Simulation summary

Zr4Mn3Fe3Co2 in P-6m2, No. 187 by DFT (r2SCAN) => energy change from FM to the most stable non-FM ordering 30 meV per magnetic atom
Bi8PdO8Br12 in C2/m, No. 12 by r²SCAN+rVV10 => K_0 43 GPa